Calculated properties

- BiSb3Se3Te3 (space group Cm): r2SCAN+D3(BJ) cell parameter a 7.242 angstrom, lattice parameter b 4.181 angstrom, cell length c 20.19 angstrom